Simulation summary

formula & case & method & remark & energy of the segregated solute minus that of the solute on an interstitial site in bulk Ir [eV] \\
\hline
N at the Σ7 (321)[-111] symmetric tilt grain boundary in fcc Ir & most stable interstitial site, one solute atom per 0.83 nm² & r2SCAN meta-GGA & this method missed its lab check & -1.08 \\